{"formula": "Th-doped Σ3 (112)[1-10] symmetric tilt grain boundary of fcc Ir", "case": "substitutional at the most open Ir site, one solute per 0.72 nm²", "xc": "DFT-r2SCAN", "remark": "this method missed its lab check", "ΔE_seg (bulk Ir substitutional reference, negative = exothermic segregation) [eV]": -1.89}